First-principles data

GGA-PBEsol run on cubic Cu12Mo (Im-3) finished: cell volume per atom = 12 Å^3/atom
r²SCAN+rVV10 run on monoclinic Mo2Se3Te3Ti (Cm) finished: cell volume per atom = 24 Å^3/atom